Crystal & Space group & Theory & c$_{33}$ [GPa] & c$_{44}$ [GPa] & Polycrystalline Poisson's ratio ν (Hill average) & Polycrystalline longitudinal elastic wave velocity v$_{l}$ [km/s] & Polycrystalline shear wave velocity [km/s] & Elastic Debye temperature θ$_{D}$ [K] \\
\hline
F$_{6}$Li$_{2}$Te & No. 149 & WC & 45.16 & 16.20 & 0.299 & 3.836 & 2.054 & 295.3 \\